DFT results

According to DFT-PBEsol, Na2SrCaSb2 [P-4m2] (4 + 4 superlattice) has an enthalpy of formation of -0.76 eV per atom.
At the DFT-r2SCAN level, Pt2InGaSi2 [P-4m2] ((1,1) superlattice) shows an enthalpy of formation of -0.53 eV per atom.
At the DFT-PBEsol level, Ba2Sr3Pt [Immm] shows a volume of 47.2 Å^3/atom.
At the r2SCAN+rVV10 level, MnSeS [P-3m1] ((2,2) superlattice) shows a volume of 19.5 Å^3/atom.
At the mBEEF level, ordered BaMg0.75Cd0.25 [Im-3m] (remark: doubtful: it includes the strain energy of another functional's geometry) shows an enthalpy of formation of -0.13 eV per atom.
At the DFT-r2SCAN level, Ta3Al [Cmcm] shows an enthalpy of formation of -0.19 eV per atom. In the lab, Ta3Al (phase not stated) shows a formation enthalpy of -0.0964 eV/atom (298 K, Knudsen effusion mass spectrometry).
At the DFT-r2SCAN level, SiSe2 [I-42d] shows a G_VRH of 17.34 GPa, a Young's modulus E in the Hill approximation of 42.14 GPa, an elastic modulus C11 of 48.21 GPa, an elastic modulus C12 of -1.23 GPa, an elastic modulus C13 of 23.73 GPa and an elastic modulus C33 of 43.19 GPa.
At the rVV10 level, 3R-WS2 [R3m] shows a calculated band gap of 0.96 eV. In experiments on WS2 (R3m), the optical gap is 2.07 eV (3R).
At the DFT-r2SCAN level, ZrTiMo2Mg2C2 [P3m1] ((1,1) superlattice) shows a volume of 15.6 Å^3/atom.
According to OFR2, BaSrCaMg [Pmm2] (3 + 3 superlattice) has a volume of 43.8 Å^3/atom.
According to DFT-r2SCAN, BeCu2SiSe2S2 [Amm2] ((1,1) superlattice) (remark: doubtful: the cells may differ in a second way, such as a distortion that only some of them made, so their differences needn't come from the stated change) has an avg. distance from Se to its 4 NNs of 2.343 Å and an avg. distance from S to its 4 NNs of 2.228 Å.
According to PET-OMat-S (machine-learned potential), InBAl4P2Sb4 [Pmm2] ((1,1) superlattice) has a volume of 25.7 Å^3/atom.
According to DFT-HSE06, HfPd [P4/nmm] has a calculated band gap of 0.00 eV.
According to DFT (LDA), Cr4BC [P4/nbm] ((1,1) superlattice) has a DOS within ~0.4 eV of EF of 0.868 states/eV per atom.
At the PBEsol+SOC level, Gd3GaO [Pm-3m] shows a DOS within ~0.4 eV of EF of 1.547 states/eV per atom, a maximum site-projected spin moment of 6.738 Bohr magnetons and a magnitude of the largest atomic orbital magnetic moment of 0.093 Bohr magnetons.
According to OFR2, hexagonal MgB2 has a DOS within ~0.4 eV of EF of 0.226 states/eV per atom.
At the LDA+U level, Cs2MnCdBr6 [P-6m2] (2 + 2 superlattice) (remark: not the ground state; doubtful) shows a directionally averaged hole effective mass (harmonic mean) of 0.915 m0.
At the vdW-DF-cx level, Zr2Ir4SnSi [C2/m] ((2,2) superlattice) shows a DOS within ~0.4 eV of EF of 0.547 states/eV per atom.
At the SG4 level, CaPtSi [P4/nmm] shows a volume of 19.9 Å^3/atom.
According to DFT-HSE06, CdHgC2N4 [R-3m] ((1,1) superlattice) has a mass density of 5.942 g/cm^3, a mean nearest-neighbour (NN) spacing of 1.520 Å, a cell parameter a of 3.623 Å, a unit-cell edge length c of 28.99 Å, an avg. distance from Cd to its 6 NNs of 2.396 Å and an avg. distance from Hg to its 6 NNs of 2.419 Å.
At the MACE-MPA-0 (machine-learned potential) level, RhAl2Cu2 [P4/n] ((2,2) superlattice) shows a G_VRH of 53.75 GPa, a Young's modulus E in the Hill approximation of 142.5 GPa, a Poisson's ratio (Voigt–Reuss–Hill average) of 0.325, an isotropic aggregate VP of 5.439 km/s, a transverse sound velocity vt of the polycrystalline aggregate of 2.769 km/s and a Debye temperature from elastic wave velocities of 388.4 K.
At the SevenNet-0 (machine-learned potential) level, Ag2SnP2 [P-3m1] shows an enthalpy of formation of 0.10 eV per atom.
At the DFT-HSE06 level, NbMoB4 [P6/mmm] ((2,2) superlattice) shows a DOS within ~0.4 eV of EF of 0.338 states/eV per atom.
According to SevenNet-l3i5 (machine-learned potential), Zr3Pt2Ni [P21/m] has a bulk modulus of 146 GPa.